Simulation summary

HSE06 on r²SCAN geometries predicts that an In atom (with a share of the trapped electrons; neighbours O at 2.09, 2.17, 2.23 and 2.46 Å; nearest metal In at 2.96 Å; 2.99 Å from the defect) at interstitial H (charge -1; as a hydroxyl; nearest metals Ga at 2.5 Å, In at 2.6 Å, Zn at 2.8 Å, In at 3.0 Å and In at 3.1 Å) in low-density a-InGaZnO4 (ρ = 5.24 g/cm³) (remark: such values missed their lab check, which had only other elements; a learned potential made the glass; metals trap two of the electrons, and in HSE06 such forms are almost never as stable as charge +1) has a ¹¹⁵In quadrupolar coupling constant C_Q of -167 MHz and an asymmetry η_Q of the quadrupole coupling tensor of 0.63.